{"compound": "CeMnI6", "space_group": "#162", "method": "r2SCAN+U+rVV10", "Ce 5d electron count per atom (filled states)": 2.2, "Ce 4f electron count per atom (filled states)": 1.1, "occupied Ce 4f band center relative to the valence band maximum [eV]": -0.81, "Mn 3d electron count per atom (filled states)": 5.3, "occupied Mn 3d band center relative to the valence band maximum [eV]": -3.85, "I 5p electron count per atom (filled states)": 5.3}
{"compound": "BaRh4P2", "space_group": "#136", "method": "r2SCAN", "Vzz at the Ba nucleus [×10²¹ V/m²]": -12.2, "Ba quadrupolar asymmetry parameter ηQ": 0.88, "Ba quadrupolar coupling constant CQ (absolute value) [MHz]": 69.4, "maximum barium nuclear quadrupole resonance (NQR) frequency [MHz]": 38.9, "Vzz at the Rh nucleus [×10²¹ V/m²]": -4.82, "Rh quadrupolar asymmetry parameter ηQ": 0.60}
{"compound": "MoF4", "space_group": "P42/mnm", "method": "r2SCAN+U+rVV10", "minimum Mo–F interatomic distance [angstrom]": 1.84}
{"compound": "MnFeAs", "space_group": "#189", "method": "r2SCAN", "unscreened Drude plasma frequency ħω_p [eV]": 2.17, "ħω of the lowest plasmon [eV]": 19.55, "solar-weighted absorptance of an optically thick sample [%]": 47, "visible light transmission (VLT) through a 10 nm film [%]": 28, "mean imaginary part of the interband dielectric function from 800 to 2500 nm": 37}
{"compound": "Sr3Pt2Cu4", "space_group": "C2/m", "method": "r2SCAN", "density of states at the Fermi level [per eV per atom]": 0.32}
{"compound": "Sr3In2Cl8", "space_group": "C2/m", "method": "HSE06", "calculated direct band gap [eV]": 4.53, "calculated E_gap with SO coupling [eV]": 4.36}
{"compound": "La8CuZn2", "space_group": "#12", "method": "r2SCAN", "calculated band gap Eg [eV]": 0.0}
{"compound": "RaCoTeO6", "space_group": "#5", "method": "HSE06", "calculated direct band gap [eV]": 3.15, "calculated E_gap with SO coupling [eV]": 3.13}
{"compound": "potassium plumbate", "space_group": "#36", "method": "r2SCAN shifted to the HSE06 gap", "n(0)": 1.88, "high-frequency relative permittivity": 3.53, "refractive index n (λ = 589 nm)": 1.97, "zero-frequency electronic birefringence Δn(0)": 0.087, "birefringence (λ = 589 nm)": 0.115, "νd": 9.8}
{"compound": "Rh4Zn3Sn", "space_group": "#123", "method": "r2SCAN", "average QTAIM atomic volume of Rh [Å^3]": 16.6, "average QTAIM atomic volume of Zn [Å^3]": 10.7, "average QTAIM atomic volume of Sn [Å^3]": 14.1}
{"compound": "KCd2SbBr8", "space_group": "#10", "method": "r2SCAN+rVV10", "K 3p electron count per atom (filled states)": 6.0, "occupied K 3p band center relative to the valence band maximum [eV]": -11.89, "Cd 4d electron count per atom (filled states)": 10, "occupied Cd 4d band center relative to the valence band maximum [eV]": -7.60, "Sb 5s electron count per atom (filled states)": 2.0, "occupied Sb 5s band center relative to the valence band maximum [eV]": -7.65}
{"compound": "Ba2AuGa3", "space_group": "#69", "method": "r2SCAN", "reflection dip wavelength λ_dip [nm]": 490, "R at the reflectance dip [%]": 30}
{"compound": "MnAl2WO8", "space_group": "#65", "method": "r2SCAN+U", "convex hull distance ΔE_hull [meV per atom]": 35, "density [g/cm^3]": 6.05}
{"compound": "Cs3Pu(PO4)2", "space_group": "C2/m", "method": "r2SCAN+U", "fully spin-polarised energy range at the top of the valence band [eV]": 2.08, "fully spin-polarised energy range at the bottom of the conduction band [eV]": 1.38}
{"compound": "orthorhombic ZnSnN2", "space_group": "Pna21", "method": "r2SCAN", "average QTAIM atomic volume of Zn [Å^3]": 11.1, "average QTAIM atomic volume of Sn [Å^3]": 13.9, "average QTAIM atomic volume of N [Å^3]": 14.5}
{"compound": "LaMgGa2", "space_group": "#62", "method": "r2SCAN", "heat of formation [eV atom⁻¹]": -0.6}
{"compound": "Bi3SbS6", "space_group": "#36", "method": "r2SCAN+rVV10", "⟨q_Bader⟩(Bi) [e]": 1.40, "⟨q_Bader⟩(Sb) [e]": 1.26, "⟨q_Bader⟩(S) [e]": -0.91}
{"compound": "KAm(NH2)4", "space_group": "C2/c", "method": "r2SCAN", "fully spin-polarised energy range at the top of the valence band [eV]": 1.75, "fully spin-polarised energy range at the bottom of the conduction band [eV]": 0.99}
{"compound": "BaBiSb", "space_group": "#11", "method": "r2SCAN+rVV10", "interband imaginary permittivity ε″ at 3 eV": 12, "interband imaginary permittivity ε″ at 5 eV": 7.1}
{"compound": "MnNiZn", "space_group": "Imm2", "method": "r2SCAN", "calculated band gap Eg [eV]": 0.0}
{"compound": "Zn4Ta2O9", "space_group": "#60", "method": "r2SCAN shifted to the HSE06 gap", "n(0)": 2.04, "high-frequency relative permittivity": 4.16, "refractive index n (λ = 589 nm)": 2.08, "zero-frequency electronic birefringence Δn(0)": 0.058, "birefringence (λ = 589 nm)": 0.063, "νd": 38}
{"compound": "lutetium molybdate", "space_group": "#60", "method": "r2SCAN", "conduction-band effective mass [m0]": 2.00}
{"compound": "Pd2VTe3", "space_group": "#11", "method": "HSE06", "calculated band gap Eg [eV]": 0.0}
{"compound": "Sr3IrO6", "space_group": "#148", "method": "r2SCAN shifted to the HSE06 gap", "n(E ⊥ c) at 589 nm": 2.47, "refractive index at 589 nm for light polarized along c": 2.32}